Computed values

LAK on r2SCAN geometries predicts that a Zn atom (bonded to 5 O; 3.37 Å from the defect) at an O vacancy (charge 0; the missing O was bonded to 1 In, 1 Ga and 2 Zn; nearest metals Ga at 1.4 Å, Zn at 1.4 Å, In at 2.5 Å, Zn at 2.7 Å and Zn at 3.4 Å) in amorphous InGaZnO_x (In/Ga/Zn molar ratio 1/3/2) (remark: such values missed their lab check; a learned potential made the glass) has a ⁶⁷Zn quadrupole coupling constant (C_Q) of 25.3 MHz. LAK on r2SCAN geometries gives a Zn atom (bonded to 4 O at 1.94 to 2.02 Å) in non-crystalline In-Zn oxide of metal composition In:Zn = 1:3 (pristine, quenched model 2) (remark: such values missed their lab check; a learned potential made the glass) a ⁶⁷Zn quadrupole coupling constant (C_Q) of 14.0 MHz. r²SCAN gives a Zn atom (bonded to 4 O at 1.93 to 1.97 Å) in amorphous InGaZnO_x (In/Ga/Zn molar ratio 1/3/6) (pristine, quenched model 3) (remark: such values missed their lab check; a learned potential made the glass) a ⁶⁷Zn quadrupole coupling constant (C_Q) of 13.0 MHz and a quadrupolar asymmetry parameter ηQ of 0.41. HSE06 on r2SCAN geometries predicts that a Zn atom (bonded to 4 O at 1.91 to 2.04 Å) in a-InGaZnO4 cooled at a rate of 270 × 10¹² K/s (pristine, quenched model 8) (remark: such values missed their lab check; a learned potential made the glass) has a ⁶⁷Zn quadrupole coupling constant (C_Q) of -27.2 MHz. HSE06 on r2SCAN geometries predicts that a Zn atom (bonded to 4 O; 2.97 Å from the defect) at an O vacancy holding one H (charge +1; as H on metal; the missing O was bonded to 1 In, 1 Ga and 2 Zn; nearest metals Ga at 1.7 Å, In at 2.2 Å, Zn at 2.9 Å, Zn at 3.0 Å and Zn at 3.0 Å) in amorphous In-Ga-Zn oxide (In:Ga:Zn = 3:1:2) (remark: such values missed their lab check; a learned potential made the glass; includes a lasting rearrangement of the glass) has a ⁶⁷Zn quadrupole coupling constant (C_Q) of 28.3 MHz. r²SCAN predicts that a Zn atom (bonded to 4 O; 2.58 Å from the defect) at interstitial H (charge +1; as a hydroxyl; nearest metals Ga at 2.4 Å, Ga at 2.5 Å, Ga at 2.5 Å, Zn at 2.6 Å and Zn at 2.7 Å) in non-crystalline Ga-Zn oxide of metal composition Ga:Zn = 1:1 (remark: such values missed their lab check; a learned potential made the glass) has a ⁶⁷Zn quadrupole coupling constant (C_Q) of 17.1 MHz and a quadrupolar asymmetry parameter ηQ of 0.68. HSE06 on r2SCAN geometries gives a Zn atom (bonded to 4 O; 2.05 Å from the defect) at an O vacancy (charge +2; the missing O was bonded to 2 In and 2 Zn; nearest metals Zn at 2.1 Å, In at 2.3 Å, In at 2.5 Å, Zn at 3.0 Å and Zn at 3.1 Å) in non-crystalline In-Zn oxide of metal composition In:Zn = 1:1 (remark: such values missed their lab check; a learned potential made the glass) a ⁶⁷Zn quadrupole coupling constant (C_Q) of -17.9 MHz. r²SCAN gives a Zn atom (bonded to 4 O; 2.63 Å from the defect) at an O vacancy (charge +2; the missing O was bonded to 2 In and 1 Ga; nearest metals In at 2.3 Å, In at 2.3 Å, Ga at 2.4 Å, Zn at 2.6 Å and Zn at 3.4 Å) in amorphous InGaZnO_x (In/Ga/Zn molar ratio 4/2/3) (remark: such values missed their lab check; a learned potential made the glass) a ⁶⁷Zn quadrupole coupling constant (C_Q) of 20.7 MHz and a quadrupolar asymmetry parameter ηQ of 0.44. r²SCAN predicts that a Zn atom (bonded to 4 O and 1 H; to 4 O without the defect; 1.86 Å from the defect) at interstitial H (charge -1; as H on metal; nearest metals Zn at 1.6 Å, Zn at 1.9 Å, Zn at 2.8 Å, Zn at 3.0 Å and In at 3.1 Å) in amorphous InGaZnO_x (In/Ga/Zn molar ratio 2/1/3) (remark: such values missed their lab check; a learned potential made the glass; the structure isn't a minimum in HSE06; usually not the lowest form at this charge) has a ⁶⁷Zn quadrupole coupling constant (C_Q) of -17.9 MHz and a quadrupolar asymmetry parameter ηQ of 0.69. r2SCAN with semicore states predicts that a Zn atom (bonded to 4 O at 1.90 to 2.00 Å) in amorphous In-Ga-Zn oxide (In:Ga:Zn = 2:1:1) (defect-free, quenched sample 1) (remark: such values missed their lab check; a learned potential made the glass) has a ⁶⁷Zn quadrupole coupling constant (C_Q) of 13.7 MHz. HSE06 on r2SCAN geometries predicts that a Zn atom (bonded to 4 O; 3.44 Å from the defect) at interstitial H (charge +1; as a hydroxyl; nearest metals Zn at 2.5 Å, Zn at 2.7 Å, Zn at 2.8 Å, Ga at 2.8 Å and Ga at 3.1 Å) in non-crystalline Ga-Zn oxide of metal composition Ga:Zn = 1:2 (remark: such values missed their lab check; a learned potential made the glass; includes a lasting rearrangement of the glass) has a ⁶⁷Zn quadrupole coupling constant (C_Q) of 33.6 MHz. HSE06 on r2SCAN geometries predicts that a Zn atom (bonded to 4 O; 3.48 Å from the defect) at interstitial H (charge -1; as H on metal; nearest metals In at 1.8 Å, Ga at 1.9 Å, Zn at 3.3 Å, In at 3.4 Å and In at 3.4 Å) in amorphous InGaZnO_x (In/Ga/Zn molar ratio 2/2/1) (remark: such values missed their lab check; a learned potential made the glass; usually not the lowest form at this charge; includes a lasting rearrangement of the glass) has a ⁶⁷Zn quadrupole coupling constant (C_Q) of 12.3 MHz. r²SCAN gives a Zn atom (bonded to 4 O; 3.89 Å from the defect) at an O vacancy (charge +2; the missing O was bonded to 4 Zn; nearest metals Zn at 2.0 Å, Zn at 2.4 Å, Zn at 2.4 Å, Zn at 2.5 Å and Zn at 3.2 Å) in non-crystalline In-Zn oxide of metal composition In:Zn = 1:5 (remark: such values missed their lab check; a learned potential made the glass; includes a lasting rearrangement of the glass) a ⁶⁷Zn quadrupole coupling constant (C_Q) of -20.5 MHz and a quadrupolar asymmetry parameter ηQ of 0.89. r²SCAN predicts that a Zn atom (bonded to 4 O; 2.79 Å from the defect) at an O vacancy holding two H (charge 0; as two H on metals; the missing O was bonded to 3 Ga; nearest metals Ga at 1.9 Å, Ga at 2.0 Å, Ga at 2.4 Å, Ga at 3.3 Å and Ga at 3.4 Å) in amorphous Ga-Zn oxide (Ga:Zn = 2:1) (remark: such values missed their lab check; a learned potential made the glass) has a ⁶⁷Zn quadrupole coupling constant (C_Q) of -13.8 MHz and a quadrupolar asymmetry parameter ηQ of 0.62. r²SCAN predicts that a Zn atom (bonded to 4 O; to 5 O without the defect; 2.70 Å from the defect) at an O vacancy holding one H (charge -1; as H on metal; the missing O was bonded to 4 Zn; nearest metals Zn at 1.7 Å, Zn at 2.1 Å, Zn at 2.2 Å, Zn at 2.7 Å and Ga at 3.1 Å) in non-crystalline Ga-Zn oxide of metal composition Ga:Zn = 1:5 (remark: such values missed their lab check; a learned potential made the glass; it may ionize in a larger cell; metals trap two of the electrons, and in HSE06 such forms are almost never as stable as charge +1) has a ⁶⁷Zn quadrupole coupling constant (C_Q) of 22.8 MHz and a quadrupolar asymmetry parameter ηQ of 0.81. r²SCAN predicts that a Zn atom (bonded to 4 O; 2.10 Å from the defect) at an O vacancy (charge +2; the missing O was bonded to 1 Ga and 2 Zn; nearest metals Zn at 1.9 Å, Zn at 2.1 Å, Ga at 2.6 Å, Ga at 3.1 Å and Zn at 3.2 Å) in amorphous InGaZnO_x (In/Ga/Zn molar ratio 1/1/2) (remark: such values missed their lab check; a learned potential made the glass) has a ⁶⁷Zn quadrupole coupling constant (C_Q) of -21.4 MHz and a quadrupolar asymmetry parameter ηQ of 0.42. HSE06 on r2SCAN geometries predicts that a Zn atom (bonded to 4 O; to 5 O without the defect; 2.43 Å from the defect) at an O vacancy (charge 0; the missing O was bonded to 1 In and 3 Zn; nearest metals In at 1.2 Å, Zn at 2.0 Å, Zn at 2.4 Å, Zn at 2.8 Å and Zn at 3.3 Å) in amorphous InGaZnO_x (In/Ga/Zn molar ratio 3/1/1) (remark: such values missed their lab check; a learned potential made the glass) has a ⁶⁷Zn quadrupole coupling constant (C_Q) of 24.7 MHz. LAK on r2SCAN geometries predicts that a Zn atom (bonded to 4 O; 3.85 Å from the defect) at interstitial H (charge -1; as H on metal; nearest metals Ga at 1.6 Å, In at 2.2 Å, Zn at 2.5 Å, In at 3.4 Å and Ga at 3.5 Å) in amorphous InGaZnO_x (In/Ga/Zn molar ratio 1/1/4) (remark: such values missed their lab check; a learned potential made the glass; usually not the lowest form at this charge; includes a lasting rearrangement of the glass; the sign means little, as η is near 1) has a ⁶⁷Zn quadrupole coupling constant (C_Q) of -18.7 MHz. HSE06 on r2SCAN geometries predicts that a Zn atom (bonded to 4 O at 1.92 to 2.08 Å) (the lower in coupling of 2 such) in non-crystalline Ga-Zn oxide of metal composition Ga:Zn = 5:1 (pristine, quenched model 2) (remark: such values missed their lab check; a learned potential made the glass) has a ⁶⁷Zn quadrupole coupling constant (C_Q) of -14.7 MHz.